According to BSE on r2SCAN, NF3 [I-43d] (element: F) has a depth of the F K edge's first peak under the conduction band by the Bethe-Salpeter equation of 8.7 eV and a linear dichroism of the F K edge of 0.00 Mb.

According to r2SCAN, the (111) surface of Cu2Au [Cmmm] has a surface energy of 1.41 J/m2.

According to HSE06, Y2ZnGaSiAsO2 [R3m] has a least vertical distance from the electrons' band to the next, near its edge, in HSE06, up to 5 eV of 0.63 eV and a limited density-of-states mass of the electrons in HSE06 of 1.03 mₑ.

At the r2SCAN level, Zr<sub>2</sub>AsTe [P6<sub>3</sub>/mmc, No. 194] shows a density of 7.03 g/cm³, an energy above competing phases of -11 meV/atom and a states at Fermi level of 0.42 per eV per atom.

According to r2SCAN+rVV10 with the gap of HSE06, with independent particles, ZnIn<sub>2</sub>SnN<sub>4</sub> [I-4, No. 82] has a film's extinction coefficient k at 193 nm of 1.04 and a film's refractive index n at 193 nm of 2.49.

According to r2SCAN+U, Reuss's bound at 300 K, nickel orthotitanate [Fd-3m, No. 227] has a Reuss bulk modulus at 300 K by r2SCAN+U of 188.8 GPa.

At the r2SCAN level, Na<sub>2</sub>PbCd<sub>3</sub>O<sub>6</sub> [P3<sub>1</sub>12, No. 151] (temperature: 300) shows a lattice thermal conductivity in its best direction at 300 K by the Boltzmann equation in r2SCAN of 3.17 W/(m K), a mean lattice thermal conductivity with one isotope of each element at 300 K by the Boltzmann equation in r2SCAN of 2.83 W/(m K), a share of the heat-carrying phonons' scattering that is by four-phonon collisions at 300 K by the Boltzmann equation in r2SCAN of 11.1 %, a free path beyond which half of the heat is carried at 300 K by the Boltzmann equation in r2SCAN of 34.6 nm, a lattice thermal conductivity along a at 300 K by the Boltzmann equation in r2SCAN of 3.17 W/(m K) and a lattice thermal conductivity along b at 300 K by the Boltzmann equation in r2SCAN of 3.17 W/(m K).

At the r2SCAN+rVV10 level, zinc-blende cadmium(II) selenide [F-43m, No. 216] shows a density of 5.60 g/cm³, an energy above competing phases of -376 meV/atom and a cohesive energy of 2.74 eV/atom. Experiment gives it a density of 5.74 g/cm³ (zincblende, 300 K). Experiment gives CdSe (P63mc) a cohesive energy of 108.8 kcal/mol (atomization energy per formula unit).